First-principles data

## prereaction complex for the ligand exchange Zn(C2H5)2(g) + AlI3(g) → Zn(C2H5)I(g) + Al(C2H5)I2(g), spin singlet
PW6B95-D3(BJ)//ωB97X-D3(BJ) results
remark: not checked against measurements
ΔH_298 with respect to the isolated reactants: -46.4 kJ mol⁻¹

## reactant complex of the gas-phase reaction Hf(N(CH3)2)4 + Si(OH)(NH2)3 → Hf(OSi(NH2)3)(N(CH3)2)3 + HN(CH3)2, singlet; second reactant: a molecular model of a silanol on nitride; surface modeled: silicon nitride
PBE0-D3(BJ)//ωB97X-D3(BJ) results
remark: not checked against measurements
ΔH_298 with respect to the isolated reactants: -63.7 kJ mol⁻¹

## prereaction complex for the ligand exchange Al(CH3)2Cl(g) + AlH(CH3)2(g) → AlH(CH3)Cl(g) + Al(CH3)3(g), spin singlet
ωB97M-V//ωB97X-D3(BJ) results
remark: not checked against measurements
ΔH_298 with respect to the isolated reactants: -133.9 kJ mol⁻¹

## the reactant complex of the gas-phase ligand exchange ZrCl4 + Zn(C2H5)2 → Zr(C2H5)Cl3 + Zn(C2H5)Cl, singlet
r2SCAN-D4//ωB97X-D3(BJ) results
remark: not checked against measurements
ΔH_298 with respect to the isolated reactants: -24.2 kJ mol⁻¹

## product-side complex on the gas-phase silylation pathway from Nb(CH3O)5 + Si2H6 to Nb(CH3O)4(SiH3) + SiH3OCH3, spin singlet
ωB97M-V//ωB97X-D3(BJ) results
remark: not checked against measurements
ΔH_298 with respect to the isolated reactants: -21.3 kJ mol⁻¹

## reactant complex of the gas-phase ligand exchange WH2Cp2 + AlH3 → WH3Cp + AlH2Cp, spin singlet
ωB97M-V//ωB97X-D3(BJ) results
remark: not checked against measurements; strong spin-orbit coupling is left out
ΔH_298 with respect to the isolated reactants: -97.2 kJ mol⁻¹

## prereaction complex for the ligand exchange NbBr5(g) + Al(CH3)2Cl(g) → NbBr4Cl(g) + Al(CH3)2Br(g), spin singlet
ωB97M-V//ωB97X-D3(BJ) results
remark: not checked against measurements
ΔH_298 with respect to the isolated reactants: -35.1 kJ mol⁻¹

## product complex of the gas-phase silylation Pt(acac)2 + SiH4 → Pt(SiH3)(acac) + Hacac, singlet; Hacac: acetylacetone (enol), acac: acetylacetonate
ωB97M-V//ωB97X-D3(BJ) results
remark: not checked against measurements
ΔH_298 with respect to the isolated reactants: -6.9 kJ mol⁻¹